Simulation summary

crystal & space group & theory & net magnetic moment μ [μ_B/atom] \\
\hline
La3Zn2 & I4/mmm & r2SCAN & 0.10 \\
monoclinic Cs$_2$Pu$_3$S$_6$ & No. 12 & r²SCAN+rVV10 & 1.27 \\